First-principles data

compound	functional	remark	thermochemical reaction threshold ΔE(0 K) [eV]
dissociative ionization of gas-phase GaH(NH2)2 by electron impact to give Ga(NH2)2⁺ + H + 2e⁻	r2SCAN-D4//ωB97X-D3(BJ)	not checked against measurements	10.17